| Crystal | Space group | Functional | Theoretical VBM–CBM gap [eV] |
|---|---|---|---|
| Mg2ZrO4 | P4_322 | hybrid DFT (HSE06) | 6.3 |
| ThMnCo4 | P-6m2 | DFT (r2SCAN) | 0.0 |